{"formula": "gaseous MnS⁺", "case": "quintet, cation of: manganese monosulfide", "xc": "ωB97X-D3(BJ)", "Mn-S distance [Å]": 2.137}